First-principles data

BeAl2SnN4 [Pc], (210) surface | r²SCAN (remark: may be polar) | surface energy: 2.07 J/m2
PdPt₃Sn₄ [P3̄m1, trigonal], (101̄2) slab | r²SCAN | surface energy: 1.18 J/m2
Ca₂PaN₃ [C2/m, monoclinic], (101̄) slab | r²SCAN | surface energy: 0.90 J/m2
TiCd₃ [P6̄m2, hexagonal], (101̄0) slab | r2SCAN+rVV10 | surface energy: 1.04 J/m2
Nb₃SeS₃ [P2₁/m, monoclinic], (101) slab | r2SCAN+rVV10 | surface energy: 1.08 J/m2
Ir₄SnSb₃ [R3, rhombohedral], (213̄1) slab | r²SCAN (remark: perhaps lowered by a distortion) | surface energy: 0.96 J/m2
Ni2Pt3 [I4/mmm], (103) surface | r²SCAN | surface energy: 1.97 J/m2
NaBi₂Te₄ [R3̄m, rhombohedral], (0001) slab | r2SCAN+rVV10 | surface energy: 0.19 J/m2
K₇NaSn₈O₁₂ [R32, rhombohedral], (011̄2) slab | r²SCAN | surface energy: 0.52 J/m2
Re3B4 [P-3m1], (0001) surface | r²SCAN | surface energy: 3.36 J/m2
ReSiP [P3m1, trigonal], (202̄1) slab | r²SCAN (remark: may be polar) | surface energy: 1.89 J/m2
inverse spinel CdIn₂S₄ [Imma, orthorhombic], (110) slab | r²SCAN | surface energy: 0.48 J/m2
Mn₂Os₃Si [Cmcm, orthorhombic], (021) slab | r²SCAN | surface energy: 3.07 J/m2
TaNb₂O₆ [P4₂/mnm, tetragonal], (110) slab | PBEsol | surface energy: 1.10 J/m2
Li₆Bi₇Te₁₄ [P2/m, monoclinic], (001) slab | r2SCAN+rVV10 | surface energy: 0.23 J/m2
NiPt3Al6 [P3m1], (01-11) surface, no spin | r²SCAN | surface energy: 1.58 J/m2